ZnRh2O4 [Fd-3m] was studied in DFT-LDA (remark: doubtful: it includes the strain energy of another functional's geometry), where its E_f equals -1.4 eV/atom.

Within SevenNet-0 (machine-learned potential), tetragonal Tl2PBr [P4/mmm, No. 123] is found to have an E_f of 0.0 eV/atom.

tetragonal RbNaPb2Br6 [P4/mmm, No. 123] was studied in revPBE+D3(BJ) (remark: doubtful: it includes the strain energy of another functional's geometry), where its E_f equals -1.3 eV/atom.

Within DFT-LDA, tetragonal ordered Ge0.5Si0.5O2 [I4_1md, No. 109] (remark: doubtful: it includes the strain energy of another functional's geometry) is found to have an E_f of -2.6 eV/atom.

Within PET-MAD-S 1.6 (machine-learned potential), cubic BiSe2 [Pa-3, No. 205] (remark: doubtful: it includes the strain energy of another functional's geometry) is found to have an E_f of -0.1 eV/atom.

Within rVV10, tetragonal Cd3NiO4 [I4mm, No. 107] is found to have an E_f of -0.9 eV/atom.

TiMn2NbO8 [Cmmm] was studied in r2SCAN meta-GGA (remark: not the ground state), where its E_f equals -2.6 eV/atom.

Within MACE-MPA-0 (machine-learned potential), hexagonal HfCr [P-6m2, No. 187] is found to have an E_f of 0.4 eV/atom.